formula, symmetry, case, method, remark, result, experiment
In₂S₂Se, Immm, constrained to the Sc₂S₂Se lattice, r2SCAN, -, lowest optical phonon at the zone centre (negative if imaginary) -35.59 cm⁻¹, -
ScGaO₃, R3̄c, -, MACE-MPA-0+D3(BJ) (machine-learned potential), -, lowest optical phonon at the zone centre (negative if imaginary) -252.3 cm⁻¹, -
cubic SrFeO₃, -, ε_biax = -1.5% in the (110) plane, HSE06, -, lowest optical phonon at the zone centre (negative if imaginary) 158.5 cm⁻¹, -
GeSn₂S₅Se, P3m1, -, MACE-MPA-0+D3(BJ) (machine-learned potential), -, lowest optical phonon at the zone centre (negative if imaginary) 18.86 cm⁻¹, -
SnS₂, Fd3̄m, -, optPBE-vdW, -, lowest optical phonon at the zone centre (negative if imaginary) 60.42 cm⁻¹, -
AgSc₂AsSe₂, I4̄m2, constrained to the AgGa₂AsSe₂ lattice, PET-OMat-S (machine-learned potential), -, lowest optical phonon at the zone centre (negative if imaginary) -39.75 cm⁻¹, -
ZrHfZn, I4mm, on the lattice of ZrTiZn, PET-MAD-S 1.6 (machine-learned potential), -, lowest optical phonon at the zone centre (negative if imaginary) 145.2 cm⁻¹, -
Ga₂Al₂BN₅, R3m, -, PET-OMAD-S (machine-learned potential), -, lowest optical phonon at the zone centre (negative if imaginary) 102.5 cm⁻¹, -
Zr6CoIn2, P-62m, -, HSE06, -, lowest optical phonon at the zone centre (negative if imaginary) 68.55 cm⁻¹, -
9R-BaSiO₃, -, -3% uniaxial strain parallel to [11̄00], r2SCAN, -, lowest optical phonon at the zone centre (negative if imaginary) 112.3 cm⁻¹; mean electronic relative permittivity 3.676; long-wavelength refractive index (mean over directions) 1.917, unstrained BaSiO3 (P212121): refractive index = 1.67
wurtzite ZnO, P63mc, -2% biaxial strain in the (10-10) plane, Tersoff (force field), -, lowest optical phonon at the zone centre (negative if imaginary) 156.5 cm⁻¹, -
rhombohedral Bi, R-3m, +3% uniaxial strain along [1-100], LDA, doubtful: it relaxed to a cell whose proportions differ from the given one's by over 8%, lowest optical phonon at the zone centre (negative if imaginary) 56.83 cm⁻¹, -
tetragonal SrCuO₂, -, ε_biax = +1.6% in the (001) plane, LDA, -, lowest optical phonon at the zone centre (negative if imaginary) 150.2 cm⁻¹, -
Zr4AgGa, I422, -, HISS, -, lowest optical phonon at the zone centre (negative if imaginary) 112.1 cm⁻¹, -
TiC, P6̄m2, -, r2SCAN, -, lowest optical phonon at the zone centre (negative if imaginary) 30.77 cm⁻¹, -
Rb2LiYI6, Fm-3m, -, WC, -, lowest optical phonon at the zone centre (negative if imaginary) -28.69 cm⁻¹, -
TiFeCoSi, F4̄3m, ε_biax = +0.75% in the (001) plane, MACE-MPA-0 (machine-learned potential), -, lowest optical phonon at the zone centre (negative if imaginary) 234.5 cm⁻¹, -
InTeS, Cmcm, at 3 gigapascals, PBEsol, "doubtful: the k-mesh, or the interpolation on it, may be too coarse", lowest optical phonon at the zone centre (negative if imaginary) -58.97 cm⁻¹, -
LiGaSTe, Cc, -, r2SCAN, -, lowest optical phonon at the zone centre (negative if imaginary) 68.68 cm⁻¹; mean electronic relative permittivity 5.806; long-wavelength refractive index (mean over directions) 2.410, -
Pt₂B, Pnnm, -, r2SCAN, -, lowest optical phonon at the zone centre (negative if imaginary) 67.97 cm⁻¹, -
HfRu₂TiO₈, Cmmm, -, PBEsol, -, lowest optical phonon at the zone centre (negative if imaginary) 92.45 cm⁻¹, -
LaInN, P4/nmm, -, PBEsol, -, lowest optical phonon at the zone centre (negative if imaginary) 27.46 cm⁻¹, -
Mo₂RuNi, P4/mmm, -, PBEsol, -, lowest optical phonon at the zone centre (negative if imaginary) 144.2 cm⁻¹; resistivity from phonons at 300 K (in the basal plane) 13.29 μΩ cm; resistivity from phonons at 300 K (along c) 12.08 μΩ cm; electron-phonon coupling constant λ 0.556; electrons' mean free path at 300 K 7.013 nm, -
AuBiF₄, I4₁/amd, -, r2SCAN+D4, -, lowest optical phonon at the zone centre (negative if imaginary) -35.85 cm⁻¹; mean electronic relative permittivity 3.604; long-wavelength refractive index (mean over directions) 1.899; birefringence (extraordinary less ordinary index) 0.004, -
KTlAu₄Nb₂S₈, Pm, -, PBEsol, -, lowest optical phonon at the zone centre (negative if imaginary) -31.02 cm⁻¹; mean electronic relative permittivity 6.963; long-wavelength refractive index (mean over directions) 2.639, -
W, Pm3̄n, +0.5% uniaxial strain parallel to [110], EAM (force field), -, lowest optical phonon at the zone centre (negative if imaginary) 90.93 cm⁻¹, -
InGa₂AlP₄, P4̄2m, "+1% biaxial strain parallel to (001), zero out-of-plane strain", PBEsol, -, lowest optical phonon at the zone centre (negative if imaginary) 80.22 cm⁻¹, -
Ta₅Mo, C2/m, constrained to the V₅Mo lattice, PBEsol, -, lowest optical phonon at the zone centre (negative if imaginary) 143.4 cm⁻¹, -
wolframite-type ScTaO₄, -, -1% uniaxial strain parallel to [100], PBEsol, -, lowest optical phonon at the zone centre (negative if imaginary) 113.0 cm⁻¹; mean electronic relative permittivity 5.107; long-wavelength refractive index (mean over directions) 2.260, -
Ba₂TiPtO₆, Fm3̄m, -, LDA, -, lowest optical phonon at the zone centre (negative if imaginary) 134.9 cm⁻¹, -
Na₃TeF, Pm3̄m, ε_biax = -0.8% in the (001) plane, PBEsol, -, lowest optical phonon at the zone centre (negative if imaginary) 109.2 cm⁻¹, -
La3As2O, Immm, -, r2SCAN, -, lowest optical phonon at the zone centre (negative if imaginary) -99.58 cm⁻¹, -